Computed values

## Ni3Fe2 (space group #12)
r2SCAN results
principal plasma energy ratio ħω_p,mid/ħω_p,max: 1
solar absorption efficiency of a flat surface: 33 %
T_vis (daylight, 200 nm thick film): 0.00 %
localised surface plasmon Q factor (−ε1/ε2) for 555 nm light: 0.37
power reflection coefficient at 555 nm: 64 %
difference in %R between polarizations (λ = 555 nm): 5 points

## MgSiAsP (space group #24)
DD-r2SCANH with spin-orbit coupling results
offset of the lowest direct gap above the band gap computed with DD-r²SCANH: 0.00 eV

## AlScCO (space group #186), start: r²SCAN
GW (G₀W₀@r2SCAN) results
computed band-gap energy: 2.58 eV

## In5Ir (space group #140)
r2SCAN results
volumetric mass density: 9.37 g/cm^3
energy above the lowest-energy combination of other phases: 12 meV per atom
atomisation energy per atom: 3.37 eV/atom
Fermi-level density of states: 0.39 per eV per atom